Calculated properties

According to rev-vdW-DF2, hydrogen abstraction from CH3OH* by acac*, yielding CH3O* and Hacac*, on Ru(10-15) (Hacac: acetylacetone (enol), acac: acetylacetonate) has a length of the breaking O-H bond in the transition state of 1.47 angstrom, a forming O-H bond distance at the TS of 1.08 angstrom, a ν_imag of the transition state (magnitude, slab frozen) of 364 cm-1, a Bader charge on the adsorbate in the transition state (net) of -0.91 e and a zero-point vibrational energy correction to the forward reaction barrier of -0.09 eV. At the rev-vdW-DF2 level, CHOH* → HCO* + H* on Mo(110) shows a length of the breaking O-H bond in the transition state of 1.26 angstrom, a ν_imag of the transition state (magnitude, slab frozen) of 1440 cm-1, a Bader charge on the adsorbate in the transition state (net) of -0.99 e and a zero-point vibrational energy correction to the forward reaction barrier of -0.20 eV. At the rev-vdW-DF2 level, the reaction H2O* → OH* + H* on Cu(111) shows a length of the breaking O-H bond in the transition state of 1.41 angstrom, a ν_imag of the transition state (magnitude, slab frozen) of 1254 cm-1, a Bader charge on the adsorbate in the transition state (net) of -0.44 e and a zero-point vibrational energy correction to the forward reaction barrier of -0.22 eV.